Computed values

Q: What does PBEsol give for the Bi_Cu defect in hexagonal CuCNS (space group P63mc) (site fraction 1/8)?
A: The substitution energy is 2.41 eV.

Q: What does optB88-vdW give for the orthorhombic HgCd4S4Se (100) surface (space group Imm2) (d_slab = 8.3 Å)?
A: The ionization potential is 5.88 eV.

Task: estimate the PBEsol result for TaV5Si2 (space group P-4m2).
Answer: bulk modulus 206 GPa

Q: What does r2SCAN+D3(BJ) give for the Hg_Ga defect (site 2 of 2) in monoclinic Ga4CaO7 (space group C2/c) (site fraction 1/8)?
A: The net spin moment of the cell is 1 μB and the largest spin moment on one atom is 0.509 μB.

Q: What does HSE06 give for the monoclinic V3Ti2Si4 (010) surface (space group P21/c) (d_slab = 12.8 Å)?
A: The work function is 3.74 eV.

Q: What does r²SCAN give for tetragonal Pb4AgLi3Te4F4 (space group I-42m)?
A: The formation energy is -1.41 eV per atom.

Task: estimate the MS0 result for the Au_Cu defect in hexagonal Cu2Ni3Y (space group P6/mmm) (site fraction 1/12) (remark: doubtful: it includes the strain energy of another functional's geometry).
Answer: substitution energy -0.31 eV

Task: estimate the PBEsol result for the Zr_Ti defect (site 2 of 2) in tetragonal GaTi8C4 (space group I4/m) (4.17% Zr doping).
Answer: density of states within about 0.4 eV of the Fermi level 0.607 states/eV per atom